We ran r2SCAN+rVV10 with independent particles and HSE06's gap on Sr₂Cd₂P₂Te (No. 166) (gap: HSE06, wavelength: 589, thickness: 500) and found that its ion-clamped dielectric constant within the independent-particle approximation (IPA) is 7.96.
When Mn₂V₃O₈ (No. 186) is calculated with r2SCAN+U, the E_f is -2.3 eV/atom.
When RbBaBiSnTe₄Se (No. 36) is calculated with r2SCAN+rVV10, the V/N is 37 A^3/atom.
When LaYbAs (No. 139) is calculated with r2SCAN+rVV10, the site magnetic moment (max.) is 0.07 μ_B, the saturation magnetization is 0.00 T, the magnitude of the spin polarisation of the Fermi-level density of states is 0.0 % and the energy gain of the FM state over the most stable alternative spin configuration is -10 meV per magnetic atom.
When Sr₄NiCo₂O₉ (No. 44) is calculated with DFT (r2SCAN), the site magnetic moment (max.) is 1.86 μ_B, the saturation magnetization is 0.00 T and the energy gain of the FM state over the most stable alternative spin configuration is -2 meV per magnetic atom.
We ran an optimally tuned hybrid (PBE-based) on N₃S₄Br (No. 11) and found that its tuned SR EXX fraction is 44.9 % and its spread of the Wannier function used for tuning is 2.28 Å².
We ran a test of r2SCAN's magnetic order (no splitting calculated) on Ba2MnO3 (C2/c) and found that its HSE06-calculated average altermagnetic (AM) splitting of opposite-spin bands is 0.000 eV.
When K₃OsTa₂O₉ (No. 164) is calculated with DFT (r2SCAN), the V/N is 12 A^3/atom.
We ran DFT (r2SCAN) on La₃Pb (No. 221) and found that its bulk modulus K is 41 GPa.
We ran DFT-PBEsol on ZnPt(CN)2 (Cmcm) and found that its V/N is 16 A^3/atom.
We ran r2SCAN+rVV10 on AgPtTe₄ (No. 164) and found that its bulk modulus K is 74 GPa.
We ran r2SCAN+rVV10 on Be2C (Fm-3m) and found that its G-modulus is 244 GPa and its E-modulus is 526 GPa. Experimentally, Be2C (Fm-3m) has a Young's modulus of 314.4 GPa (CaF2 type).